At the r2SCAN+rVV10 level, HfCl4 adsorbed on a full inhibitor layer of (dimethylamino)trimethylsilane (bound by SiMe3(NMe2) + H* → SiC3H9* + C2H7N; 2.7 per nm²) on amorphous WO3 slab with a surface OH density of 4.1 per nm², modeling the native oxide on tungsten (in-plane cell area 1.46 nm²) (remark: one patch of a glass that a learned potential made) shows a minimum Cl(molecule)–H(inhibitor) distance of 2.77 Å, a h(Hf) of the precursor above the uppermost heavy atom of the unperturbed layer of 1.2 Å and a net Bader charge on the adsorbed molecule of 0.01 e.